Simulation summary

transition-state theory on HSE06-D3(BJ)//r²SCAN+rVV10 run on amorphous HfO₂ surface bearing 6.7 OH groups per nm², reaction C5H9O2* + H2O → tBuCOOH + OH* at a full inhibitor layer of pivalic acid (bound by tBuCOOH + OH* → C5H9O2* + H2O; 3.3 per nm²), A = 1.19 nm², P = 10 Pa (remark: r2SCAN+rVV10 missed its lab check on layers' densities and losses; a higher saddle may lie on the way; includes a rearrangement of the surface; one patch of a glass that a learned potential made) finished: kB T² d ln k/dT for the reaction from the adsorbed state at 250 °C = 0.97 eV, log10(k/s⁻¹) from the adsorbed state at 250 °C = 3.2
transition-state theory on optB88-vdW//r²SCAN+rVV10 run on clean W(110) surface, reaction Y(MeCp)3 → C18H20Y* + H* (by C-H scission; Y(MeCp)3 = tris(methylcyclopentadienyl)yttrium) at a full inhibitor layer of (dimethylamino)trimethylsilane (bound by SiMe3(NMe2) → SiC5H14N* + ½ H2; 2.0 per nm²), less one molecule per cell,, A = 1.48 nm², P = 10 Pa (remark: not checked against measurements; with estimated vibrations) finished: kB T² d ln k/dT for the reaction from the adsorbed state at 250 °C = 1.17 eV, log10(k/s⁻¹) from the adsorbed state at 250 °C = 1.8, common logarithm of the rate coefficient for the reverse process (per second) at 250 °C = 2.8, log10 of the reaction probability at 250 °C = 0.0